4H-SiC (P6$_{3}$mc), Ge$_\text{Si}$-B$_\text{Si}$ pair, 4H polytype, charge -1, on the Si site with 4 C at 1.89 to 1.90 Å, atom: Ge with 4 C at 1.96 to 1.98 Å, part of the defect; HSE06 ΔSCF on r2SCAN geometries (remark: such values missed their lab check); Ge 2p BE shift referenced to the germanium-on-silicon defect with charge 0 -0.51 eV
zinc-blende SiGe (F$\bar{4}$3m), point defect Au$_\text{Si}$, an ordered alloy, charge -1, atom: Ge with 3 Si at 2.35 to 2.42 Å and 1 Au at 2.46 Å, 2.5 Å from the defect; HSE06 ΔSCF on r2SCAN geometries (remark: such values missed their lab check; the ground state's spin is unsure; one k-point can split like atoms by about 0.3 eV); Ge 2p core-level shift relative to the perfect crystal -0.56 eV
alpha-quartz GeO$_{2}$, H$_\text{i}$-H$_\text{i}$ pair, charge 0, atom: Ge with 4 O at 1.74 to 1.75 Å, 3.4 Å from the defect; PBEsol ΔSCF on r2SCAN geometries (remark: such values missed their lab check); Ge 2p core-level shift relative to the perfect crystal -0.04 eV